Simulation summary

Sn2MoNb5 [#115]
functional: WC
density of states N(E) averaged over approximately EF ± 0.4 eV: 1.044 states/eV per atom

orthorhombic MgGeN2 [#33], Pd at the Ge position (Pd(Ge)), 1/8 substitution
functional: DFT (LDA)
net spin magnetization integrated over the cell: 2 μ_B
largest atomic spin magnetic moment: 0.740 μ_B

Ta3B2(1 0 1) surface [#127], 4.3 Å thick layer
functional: DFT-PBEsol
surface energy per unit area: 3.9 J m⁻²

PtHgCl6 [#12], nanosheet, 1 monolayer
functional: r2SCAN+D3(BJ)
calculated Eg: 1.5 eV

BiIn2Ni2 [#156], Ag at the Bi position (Ag(Bi)), 1/6 substitution
functional: r2SCAN+SOC
density of states N(E) averaged over approximately EF ± 0.4 eV: 0.435 states/eV per atom

Sc2SiO5 [#141], neutral vacant Si site (Va(Si)), simulation box of 32 atoms
functional: BEEF-vdW
calculated largest eigenvalue gap in the neighborhood of the Fermi level: 1.751 eV
calculated HOMO-LUMO gap: 0.689 eV

Bi3In13 [#38]
functional: DFT-r2SCAN
density of states N(E) averaged over approximately EF ± 0.4 eV: 0.458 states/eV per atom

Sn6In2CuAu3(10-10) surface [#164], 7.6 Å thick layer
functional: DFT-PBEsol
density of states N(E) averaged over approximately EF ± 0.2 eV: 0.366 states/eV per atom

zinc blende InSb [#216]
functional: r2SCAN+D3(BJ)-ATM
calculated HOMO-LUMO gap: 0.112 eV

SnSb2Te4 [#166], Co at the Sn position (Co(Sn)), 1/4 substitution
functional: PBEsol+DMFT
max. long-lived d moment (PM state): 1.791 μ_B
largest instantaneous d-shell magnetic moment: 1.889 μ_B

AlIn2Sb3(0 1 0) surface [#44], 20.3 Å thick layer
functional: DFT (LDA)
remark: doubtful: it includes the strain energy of another functional's geometry
surface energy per unit area: 0.5 J m⁻²

In3BiTe6, neutral vacant In site (Va(In)) (5-fold site) in a sheet, simulation box of 40 atoms
functional: DFT (LDA)
remark: doubtful: the cells may differ in a second way, such as a distortion that only some of them made, so their differences needn't come from the stated change
workfunction: 4.5 eV

ZrCu2Na2S4 [#12]
functional: DFT-PBEsol
volume: 18 Å3/atom

MnRbI3 [#194], Co at the Mn position (Co(Mn)), 1/6 substitution
functional: DFT-r2SCAN
calculated largest eigenvalue gap in the neighborhood of the Fermi level: 1.871 eV
calculated HOMO-LUMO gap: 0.000 eV

moganite (SiO2), Li at the Si position (Li(Si)) (site 2 of 2), 1/18 substitution
functional: r2SCAN+D4
net spin magnetization integrated over the cell: 3 μ_B
largest atomic spin magnetic moment: 0.660 μ_B

Sn2TaS4Se2 [#164], Ga at the Sn position (Ga(Sn)), 1/8 substitution
functional: HISS
density of states N(E) averaged over approximately EF ± 0.4 eV: 0.240 states/eV per atom

Ga2In5P7 [#1]
functional: vdW-DF
calculated largest eigenvalue gap in the neighborhood of the Fermi level: 0.965 eV
calculated HOMO-LUMO gap: 0.965 eV

VTi3C2N2 [#12]
functional: PET-OMat-S (machine-learned potential)
remark: without LO-TO splitting
highest phonon wavenumber at q = 0 (without LO–TO splitting): 697 cm⁻¹

M-NbYO4, Pb at the Nb position (Pb(Nb)), 1/4 substitution
functional: DFT-PBEsol
ΔE_sub: 8.8 eV

GeI2 [#166], nanosheet, 2 layers thick
functional: DFT (LDA)
hole effective mass mh* harmonically averaged over directions: 1.043 mₑ

MnSrTeO6 [#149], neutral Sr interstitial (Sr(i)), 27-atom supercell, referenced to the pure elements
functional: DFT-PBEsol
formation energy: -1.5 eV

Ga5PAs4(1 0 0) surface [#44], 7.9 Å thick layer
functional: PBEsol+D3(BJ)
calculated direct gap Eg,dir: 1.088 eV
experimental value: bulk GaP0.2As0.8 (alloy, F-43m): band gap 1.65 eV (300 K, direct, electroreflectance)

Hf5AgSn3 [P63/mcm], Ti substituting for Hf (7-fold site), 1 in 20
functional: r2SCAN+SOC
density of states N(E) averaged over approximately EF ± 0.4 eV: 0.659 states/eV per atom

PtSi2 [Pnnm], Sn substituting for Pt, 1 in 8
functional: OFR2
remark: doubtful: it includes the strain energy of another functional's geometry
ΔE_sub: 2.6 eV

Hg2Cd3S5(1 0 0) surface [#44], 8.3 Å thick layer
functional: DFT-PBEsol
surface energy per unit area: 0.3 J m⁻²

β-InSe [P63/mmc]
functional: DFT (LDA)
electron effective mass: 0.06 mₑ
experimental value: InSe (phase not stated): electron mass 0.143 m_e

PdRhIr(0001) surface [#164], 13.3 Å thick layer
functional: DFT-HSE06
remark: doubtful: it includes the strain energy of another functional's geometry
surface energy per unit area: 1.3 J m⁻²

AlGa3P2Sb2(11-20) surface [#160], 8.2 Å thick layer
functional: DFT-r2SCAN
average nearest-neighbor distance ⟨dNN⟩: 2.421 Å
extent of the slab's atomic coordinates along the surface normal: 7.237 Å
minimum nearest-neighbour distance: 2.328 Å

CuPd9Zr2 [#123], neutral vacant Pd site (Va(Pd)) (site 4 of 4), simulation box of 24 atoms
functional: DFT-r2SCAN
average outward displacement of the defect's nearest neighbors: -0.036 Å
maximum atomic displacement in the host lattice: 0.109 Å

NiCo3 [#166]
functional: DFT-PBEsol
elastic stiffness constant C12: 162.3 GPa
elastic stiffness constant C13: 125.6 GPa
elastic stiffness constant C33: 462.5 GPa
elastic stiffness constant C44: 104.1 GPa
largest atomic spin magnetic moment: 1.645 μ_B
νH: 0.284

LiBaBO3 [P21/c], zinc-for-boron substitution, site fraction 1/8
functional: DFT-HSE06
calculated largest eigenvalue gap in the neighborhood of the Fermi level: 4.489 eV
calculated HOMO-LUMO gap: 1.385 eV
net spin magnetization integrated over the cell: 1 μ_B
largest atomic spin magnetic moment: 0.413 μ_B

Bi3SbAs4Se4 [#8]
functional: r2SCAN+D3(BJ)
avg. distance from Bi to its 5 NNs: 2.896 Å
avg. distance from Sb to its 5 NNs: 2.876 Å